1. Si (Fd-3m) with Pb on 3.12% of the Si sites (1.5×10²¹ cm⁻³), periodic array of neutral dopants, at the undoped r2SCAN lattice, no spin-orbit coupling: TASK on r²SCAN geometries (remark: not checked against measurements) calculated band gap of the undoped host 1.024 eV